Calculated properties

crystal  symmetry  system  theory  remark  density of electronic states g(E) within roughly 0.2 eV on either side of the Fermi level [states/eV per atom]  electron spin polarization in an energy window around EF [%]  max. atomic spin moment ms [μ_B]
α-MnTe  P63/mmc  (10-10) surface, 3.7 Å film  DFT-PBE  not the ground state  0.719  23.40  3.880